At the PET-MAD-S 1.6 (machine-learned potential) level, Na₃ScAs₂ (space group No. 65) (at 2 GPa) (remark: doubtful: it relaxed to a cell whose proportions differ from the given one's by over 8%) shows a volume of 27.8 Å³/atom.